| crystal | space group | system | method | CBM depth below vacuum [eV] |
|---|---|---|---|---|
| Ag2GeS3 | #9 | (010) facet, 18.1 Å thick film | PBEsol | 4.9 |
| HgPb2S3 | #12 | (001) facet, 12.0 Å thick film | HISS+SOC | 3.5 |
| CaCsI3 | #167 | (10-10) facet, 10.0 Å thick film | HISS | 1.9 |
| Cs2Po5 | #12 | (001) facet, 10.6 Å thick film | r²SCAN | 2.9 |